Computed values

[LAK on r²SCAN geometries] amorphous InGaZnO4 (cooled at 270 K/ps), O atom (bonded to 1 In, 2 Ga and 1 Zn at 1.98 to 2.16 Å), defect-free, quenched sample 6 (remark: such values missed their lab check; a learned potential made the glass; the sign means little, as η is near 1): nuclear quadrupole coupling constant C_Q of ¹⁷O = 3.55 MHz
[r²SCAN] hafnium zirconate (space group Pc), O vacancy defect adjacent to a Ga-for-Hf substitution, atomically ordered alloy, global-minimum geometry for each charge state q (remark: not checked against measurements): relaxation volume ΔV_rel of the -1 charge state, Fermi energy at the valence band edge = 1.1 Å³, relaxation volume ΔV_rel of the -1 charge state, Fermi energy at the conduction band edge = -1.0 Å³, slope of defect formation energy vs. (001) biaxial tensile strain, charge state -1, Fermi level at VBM = 32 meV/%, strain sensitivity of the charged-state formation energy at the VBM, q = -1, uniaxial tensile stress along [100], signed per unit tensile strain = 10 meV/%
[ωB97M-V/C-PCM//B3LYP-D4] the aqueous cleavage of the Si-O bond of Si(OH)3-OPO(OH)2 (a cluster model of phosphosilicate glass) by HF with H3O⁺, 3 further explicit waters, etchant at 1 mol/L, its parts already together, associative path (remark: this method missed its lab check): Gibbs free energy of association of the separated reactants into the reactant complex at 25 °C = 10.0 kJ/mol, Gibbs energy change at 25 °C on going from the separated reactants to transition state 1 (Si-F formation accompanied by 2 H transfers) = 40.1 kJ/mol, relative Gibbs energy of intermediate 1 (adduct, 25 °C, separated reactants = 0) = -22.7 kJ/mol, Gibbs energy ΔG of transition state 2 (transfer of hydrogen) relative to the infinitely separated reactants at 25 °C = -1.4 kJ/mol, Gibbs free energy of the second intermediate (adduct) relative to the separated reactants at 25 °C = -9.2 kJ/mol, Gibbs free energy change from the isolated reactants to transition state 3 (silicon–oxygen bond scission) at 25 °C = -4.2 kJ/mol
[HSE06+D3(BJ)//r²SCAN+rVV10] single Ag adatom on 1L-WSe₂ (remark: the same calculation in r2SCAN+rVV10 missed its lab check on metal adatoms): Eb of the adatom relative to the free atom (negative = bound) = -0.752 eV
[HSE] monoclinic hafnium dioxide, interstitial H adjacent to interstitial H, spin state with total moment 1 μB for defect charge +1 and 0 μB for defect charge 0, metastable form of the defect at charge +1 (remark: one charge is never the lowest (negative U)): ε(+1/0) − Ev = 1.53 eV, Ec − ε(+1/0) = 4.19 eV
[transition-state theory on r²SCAN+rVV10] α-cristobalite SiO₂(101) terminated by 4.9 non-geminal single silanol groups per nm², reaction O-SiMe2(NMe2)* + N2O → O-SiMe(NMe2)(OMe)* + N2 (oxidant's insertion; following O-H* + SiMe2(NMe2)2 → O-SiMe2(NMe2)* + HNMe2; the grafted Si is bonded to one O of the surface), 1.63 nm² slab cell (remark: not checked against measurements): lg(k/s⁻¹), adsorbed state → TS, at 300 °C = -10.7, lg(k/s⁻¹), adsorbed state → TS, at 400 °C = -7.3
[CCSD(T)//ωB97X-D3(BJ)] gas-phase ion-pair formation e⁻ + GaCl(NMe3) → GaCl⁻ + NMe3⁺ + e⁻ (remark: not checked against measurements): 0 K thermochemical threshold energy = 8.23 eV
[optB88-vdW//r²SCAN+rVV10] amorphous Ta₂O₅ with 4.7×10¹⁴ OH/cm², reaction O-H* + Hf(NMe2)4 → O-Hf(NMe2)3* + HNMe2 (Hf(NMe2)4 = tetrakis(dimethylamido)hafnium) at a full inhibitor layer of acetylacetone (enol) (bound by Hacac + OH* → C5H7O2* + H2O; 3.1 per nm²), less one molecule per cell,, lateral cell area: 1.27 nm² (remark: not checked against measurements; one patch of a glass that a learned potential made; other bonds change too; the slab has a lower form): ETS − E(separated reactants) = -2.31 eV, adsorbed-product state energy with respect to the isolated reactants = -2.82 eV, energy of the separated products relative to the separated reactants = -1.98 eV
[r²SCAN] a-InGaZnO (In:Ga:Zn = 1:1:2), Zn atom (bonded to 4 O; 3.93 Å from the defect) at interstitial H (charge -1; as a hydroxyl; nearest metals Ga at 2.3 Å, Zn at 2.4 Å, Zn at 2.5 Å, Zn at 2.5 Å and In at 3.1 Å) (remark: such values missed their lab check; a learned potential made the glass; it may ionize in a larger cell; metals trap two of the electrons, and in HSE06 such forms are almost never as stable as charge +1): zinc-67 quadrupolar coupling C_Q = 21.8 MHz, asymmetry ηQ of the quadrupole coupling tensor = 0.19
[RPBE//rev-vdW-DF2] the reaction Ir(CH2CHCH2)3* → Ir(CH2CHCH2)2* + CH2CHCH2* on Al/Ir-terminated IrAl(110) (remark: only an estimate, as no saddle converged): saddle-point energy with respect to the gaseous reactant = 1.33 eV
[GGA-PBEsol] diffusion of the interstitial C along the Σ5 (210)[001] symmetric tilt grain boundary in L12 Al3Sc (remark: not checked against measurements): activation energy for migration along [001] = 1.19 eV, activation energy for migration along [12̄0] = 1.16 eV, lowest-direction migration energy relative to bulk = -0.75 eV, migration barrier in the easiest direction minus the bulk's, plus the segregation energy = -1.09 eV
[transition-state theory on rev-vdW-DF2//r²SCAN+rVV10] bare Ru(0001) surface, reaction AlMe2(OiPr) → AlMe(OiPr)* + Me* (AlMe2(OiPr) = isopropoxodimethylaluminium) at a full inhibitor layer of (dimethylamino)trimethylsilane (bound by SiMe3(NMe2) → SiC5H14N* + ½ H2; 1.9 per nm²), 1.57 nm² slab cell, gas phase at 10 Pa (remark: not checked against measurements; from a constrained structure, not a true saddle; the inhibitors move aside, over an unknown barrier; the top may be a constrained point on the way into the layer; with estimated vibrations): activation energy of the reaction from the adsorbed state, from the local Arrhenius slope at 250 °C = 1.19 eV, common logarithm of the forward reaction rate coefficient (per second, from the adsorbed state) at 250 °C = 1.6, log10 of the rate constant of the reverse reaction in s⁻¹ at 250 °C = -0.7, base-10 logarithm of the per-site forward rate in s⁻¹ at 250 °C, assuming no reverse reaction = -5.7
[LAK on r²SCAN geometries] amorphous In-Ga-Zn oxide (In:Ga:Zn = 2:1:1), Ga atom (bonded to 4 O at 1.87 Å), defect-free, quenched sample 7 (remark: such values missed their lab check; a learned potential made the glass): ⁷¹Ga QCC (C_Q) = 14.3 MHz
[PBEsol on r²SCAN geometries] interstitial Rh in a-SiN:H with 20 at.% H, q = +1, mean over supercells (remark: not checked against measurements; the glass is a bond-switching model; a lower path may be missing; a saddle is unconfirmed): effective migration barrier over 10 Å, measured from the lowest site = 3.13 eV
[scalar-relativistic MP2] single gas-phase pair of neutral N and Nb atoms, pair energy minus the sum of the isolated-atom energies, lowest state found (remark: not checked against measurements): two-body interaction energy at 0.7 Å separation = 200.5 eV, two-body interaction energy at 0.9 Å separation = 61.52 eV, two-body interaction energy at 1 Å separation = 32.36 eV, two-body interaction energy at 1.1 Å separation = 15.32 eV, two-body interaction energy at 1.2 Å separation = 5.259 eV, two-body interaction energy at 1.3 Å separation = -0.743 eV
[r²SCAN] a-GaZnO (Ga:Zn = 1:1), Ga atom (bonded to 4 O; 3.18 Å from the defect) at interstitial H (charge +1; as a hydroxyl; nearest metals Ga at 2.2 Å, Zn at 2.4 Å, Zn at 2.5 Å, Zn at 2.6 Å and Ga at 2.7 Å) (remark: not checked against measurements; a learned potential made the glass; without the cell's charged background, about 0.2 eV higher per unit of positive charge; with the core hole its sign may differ): Ga 1s XPS binding energy shift (initial-state approximation) referenced to the mean of all Ga sites in the defect-free film = 0.37 eV, ΔEB(Ga 1s, initial state) with respect to the same site in the defect-free cell = 0.01 eV
[r²SCAN+rVV10] organosilicate glass (SiCOH) with CH3/Si = 1/3 (Si₃₀C₁₀O₅₅H₃₀ model), one HCl molecule, most favorable site in one cell, center to nearest glass atom 2.58 Å before insertion, shortest contact after insertion 1.78 Å for H–O (remark: not checked against measurements; the glass is a bond-switching model): solution energy (relative to the free gas, negative if bound) = -0.46 eV, vibrational zero-point contribution to the solution energy E_sol = 0.05 eV
[optB88-vdW//rev-vdW-DF2] SiF₂(a) → SiF(a) + F(a) on the Si-terminated (110) face of Mo₃Si (remark: the same calculation in rev-vdW-DF2 missed its lab check): transition-state energy relative to the adsorbed reactant = 0.66 eV, saddle-point energy with respect to the gaseous reactant = -1.27 eV
[r²SCAN+rVV10] bare W(110) surface, bis(diethylamino)silane adsorbed on a full inhibitor layer of (dimethylamino)trimethylsilane (bound by SiMe3(NMe2) → SiC5H14N* + ½ H2; 2.0 per nm²), lateral cell area: 1.48 nm² (remark: it binds more strongly between the inhibitors): closest approach of the molecule's Si to any inhibitor H atom = 2.98 Å, height of the precursor's Si relative to the undisturbed layer's topmost non-H atom = 1.3 Å, adsorbate net charge from Bader analysis = -0.01 e
[rev-vdW-DF2] reaction Cu(C2H4)* → Cu* + C2H4* on Al-terminated θ-CuAl2(001) (remark: this method puts whole depositions too far uphill; the surface itself rearranges): ΔE of reaction with adsorbates at infinite separation = -0.18 eV
[RPBE//r²SCAN+rVV10] ZnF₂ (110) surface, reaction ZnBr2* → Zn vacancy + ZnBr2(g) at a top Zn atom (originally bonded to 5 F), lateral cell area of 1.65 nm² (remark: not checked against measurements): E_des of the etch product = 0.43 eV
[r²SCAN + T-matrix and Boltzmann transport] diamond cubic elemental silicon (space group Fd3̄m), substitutional Sn atom, uncharged defects, concentration 1×10^20 cm^-3 (remark: this method missed its lab check): 300 K lattice thermal conductivity with phonon MFPs boundary-limited to 20 nm = 13.8 W/m-K, 300 K lattice thermal conductivity with phonon MFPs boundary-limited to 100 nm = 26.9 W/m-K, 300 K lattice thermal conductivity with phonon MFPs boundary-limited to 1000 nm = 41.2 W/m-K
[HSE06-D3//r²SCAN+rVV10] ZrCp(NMe2)3 adsorbed on Ge(100)-(2×1), with one Cl on each dimer atom, associative (non-dissociative) adsorption at 0.78 nm⁻² (remark: not checked against measurements; the gap nearly closes, so it's sensitive to the cell and method; at best metastable, as a reacted form is lower in r2SCAN+rVV10): adsorbate binding energy Eb (more negative = stronger binding) = -0.66 eV
[r²SCAN+rVV10//rev-vdW-DF2] Mo(NH2)Cp2 adsorbed on Mo/N-terminated β-Mo2N(001) (remark: the same calculation in rev-vdW-DF2 missed its lab check): formation energy referenced to solid Mo and gas-phase CH₄, NH₃ and H₂ = 9.24 eV